DFT results

r2SCAN+rVV10 predicts that Nb2Te3 in C2/m has a N_4d(E_F) of Nb in states/(eV·Nb atom) of 0.68, a N_5s(E_F) of Te in states/(eV·Te atom) of 0.011 and a N_5p(E_F) of Te in states/(eV·Te atom) of 0.20.

HSE predicts that rhombohedral AcBiCr2O6 in R3, #146 has a calculated band-gap energy of 3.69 eV.

r²SCAN gives tetragonal Mg2AgGa in P4/mmm, #123 a wavelength of the reflectance dip of 510 nm and a reflectance at the dip minimum of 71 %.

r²SCAN predicts that Sc2Rh3Au3 in Pmmm has a real part of the dielectric function at 633 nm of 12 and an imaginary part of the dielectric function at 633 nm of 36.

r2SCAN+U gives monoclinic Bi2InCrO6 in P21/c, #14 a calculated band-gap energy of 1.89 eV.

r²SCAN gives CsCuRhF6 in Imma a first-order pressure coefficient of the electronic gap of 10.8 meV/GPa, a calculated band gap volume deformation potential of -0.60 eV, a calculated direct-gap volume deformation potential a_V of -0.73 eV, a slope of ln(magnetic moment) vs. ln(volume) of 0.20 and a K of 55.6 GPa.

r²SCAN gives monoclinic RbPuO3Cl in P21/m, #11 a magnetic moment of 0.00 μB/atom.

r²SCAN predicts that Li2LaPrO2Te2 in P4mm has an in-plane (ab) electron effective mass of 2.3 mₑ and an electron mass parallel to the c-axis of 0.58 mₑ.